First-principles data

HSE12s run on CaVCrB₆ [Imm2], under biaxial strain of +1.6% in the (001) plane, other dimensions fixed finished: theoretical Eg = 0.00 eV
HSE06 run on BiGa2AlN4 [C2] finished: theoretical Eg = 1.05 eV